Calculated properties

formula & space group & theory & result \\
\hline
BaIrAuBi2 & P21/m & r2SCAN+rVV10 & number of electrons in occupied 5p states per Ba atom 6.0; E$_F$-referenced center of mass of the occupied Ba 5p partial DOS -13.66 eV; number of electrons in occupied 5d states per Ir atom 8.3; E$_F$-referenced center of mass of the occupied Ir 5d partial DOS -2.32 eV; number of electrons in occupied 5d states per Au atom 9.8; E$_F$-referenced center of mass of the occupied Au 5d partial DOS -4.42 eV \\
Hf2Pd2Au & Cmcm & r²SCAN & number of electrons in occupied 5d states per Hf atom 2.9; E$_F$-referenced center of mass of the occupied Hf 5d partial DOS -2.85 eV; number of electrons in occupied 4d states per Pd atom 9.2; E$_F$-referenced center of mass of the occupied Pd 4d partial DOS -3.72 eV; number of electrons in occupied 5d states per Au atom 9.5; E$_F$-referenced center of mass of the occupied Au 5d partial DOS -5.43 eV \\
BiPd2O4 & I41/a & r²SCAN & number of electrons in occupied 2p states per O atom 4.9; E$_F$-referenced center of mass of the occupied O 2p partial DOS -4.11 eV \\
LiPd4P2 & Cmmm & r²SCAN & number of electrons in occupied 4d states per Pd atom 9.3; E$_F$-referenced center of mass of the occupied Pd 4d partial DOS -3.22 eV; number of electrons in occupied 3p states per P atom 3.5; E$_F$-referenced center of mass of the occupied P 3p partial DOS -5.00 eV \\
monoclinic Ti$_3$AuC & P2$_1$/m & r²SCAN & number of electrons in occupied 3d states per Ti atom 2.8; E$_F$-referenced center of mass of the occupied Ti 3d partial DOS -2.02 eV; number of electrons in occupied 5d states per Au atom 9.5; E$_F$-referenced center of mass of the occupied Au 5d partial DOS -5.31 eV; number of electrons in occupied 2p states per C atom 3.4; E$_F$-referenced center of mass of the occupied C 2p partial DOS -3.68 eV \\
orthorhombic Ag$_2$BiMnS$_4$ & Pmn2$_1$ & r²SCAN & number of electrons in occupied 4d states per Ag atom 9.8; E$_F$-referenced center of mass of the occupied Ag 4d partial DOS -3.39 eV; number of electrons in occupied 6s states per Bi atom 1.9; E$_F$-referenced center of mass of the occupied Bi 6s partial DOS -10.88 eV; number of electrons in occupied 6p states per Bi atom 2.2; number of electrons in occupied 3d states per Mn atom 5.3 \\
orthorhombic Cs$_2$KTlSb$_2$ & Ibam & r2SCAN+rVV10 & number of electrons in occupied 5p states per Cs atom 6.0; occupied Cs 5p band centre relative to the VBM -9.61 eV; number of electrons in occupied 3p states per K atom 6.0; occupied K 3p band centre relative to the VBM -14.68 eV; number of electrons in occupied 6s states per Tl atom 1.4; occupied Tl 6s band centre relative to the VBM -6.08 eV \\
orthorhombic LaAg$_3$Zn$_2$ & Cmcm & r²SCAN & number of electrons in occupied 3d states per Zn atom 10; E$_F$-referenced center of mass of the occupied Zn 3d partial DOS -7.57 eV \\